First-principles data

With r2SCAN+U+rVV10, we obtain for Mo(OH)3·H2O [P1] a mass per unit volume of 3.42 g cm⁻³ and an energy relative to competing phases of 18 meV/atom.
With DFT (PBE), we obtain for Tm2Ir5B2 [R-3m] a mass per unit volume of 16.29 g cm⁻³, an energy relative to competing phases of -19 meV/atom and a density of states at the Fermi energy of 0.37 per eV per atom.
With DFT (PBE), we obtain for Th2RuTe [P63/mmc] a mass per unit volume of 9.91 g cm⁻³, an energy relative to competing phases of -86 meV/atom, a cohesion energy of 6.32 eV per atom and a density of states at the Fermi energy of 0.26 per eV per atom.
Calculations on Nb2Tl13In2S3 [P-6m2] with DFT (r2SCAN) yield a mass per unit volume of 9.97 g cm⁻³, a cohesion energy of 2.99 eV per atom and a density of states at the Fermi energy of 0.461 per eV per atom.
Calculations on GaCl (gallium monochloride) [#63] with r2SCAN+rVV10 yield a mass per unit volume of 3.69 g cm⁻³, an energy relative to competing phases of 157 meV/atom and a cohesion energy of 2.96 eV per atom.
With DFT (r2SCAN), we obtain for K2WO4 [P-3m1] a mass per unit volume of 4.07 g cm⁻³, an energy relative to competing phases of 31 meV/atom and a cohesion energy of 5.35 eV per atom. When K2WO4 (monoclinic, C2/m) is measured, the density is 4.208 g/cm³.
With DFT (r2SCAN), we obtain for Ra<sub>2</sub>GaPaO<sub>6</sub> [#225] a mass per unit volume of 9.30 g cm⁻³ and a cohesion energy of 6.03 eV per atom.
With DFT (r2SCAN), we obtain for CdPtF<sub>6</sub> [#148] a mass per unit volume of 6.34 g cm⁻³, an energy relative to competing phases of -87 meV/atom and a cohesion energy of 3.43 eV per atom. In experiments on CdPtF6 (R-3), the density is 6.28 g/cm³ (LiSbF6 type, powder).
Calculations on Zr<sub>9</sub>Ni<sub>11</sub> [#87] with DFT (PBE) yield a mass per unit volume of 7.54 g cm⁻³, an energy relative to competing phases of 76 meV/atom, a cohesion energy of 5.81 eV per atom and a density of states at the Fermi energy of 0.69 per eV per atom.
With r2SCAN+rVV10, we obtain for Tl<sub>2</sub>CuBeCl<sub>6</sub> [#11] a mass per unit volume of 4.62 g cm⁻³, an energy relative to competing phases of 36 meV/atom and a cohesion energy of 3.30 eV per atom.
Calculations on BaMnO<sub>2</sub> [#152] with r2SCAN+U yield a mass per unit volume of 5.31 g cm⁻³ and an energy relative to competing phases of -2 meV/atom.
With r2SCAN+U, we obtain for thortveitite-type zinc pyrovanadate a mass per unit volume of 4.30 g cm⁻³ and an energy relative to competing phases of 22 meV/atom.
Calculations on CdO [Fm-3m] with DFT (r2SCAN) yield a mass per unit volume of 8.18 g cm⁻³. Experimentally, it has a density of 8.15 g/cm³ (293 K, crystalline).
Calculations on Zr<sub>3</sub>Ni<sub>3</sub>Sb<sub>4</sub> [#220] with DFT (PBE) yield a mass per unit volume of 8.16 g cm⁻³, an energy relative to competing phases of -68 meV/atom and a cohesion energy of 5.02 eV per atom.
With DFT (PBE), we obtain for YB3 [P4/mbm] a mass per unit volume of 4.33 g cm⁻³, an energy relative to competing phases of 173 meV/atom, a cohesion energy of 6.17 eV per atom and a density of states at the Fermi energy of 0.28 per eV per atom.
Calculations on Zr<sub>5</sub>ZnSn<sub>3</sub> [#193] with DFT (PBE) yield a mass per unit volume of 7.53 g cm⁻³, an energy relative to competing phases of -59 meV/atom, a cohesion energy of 5.21 eV per atom and a density of states at the Fermi energy of 0.73 per eV per atom.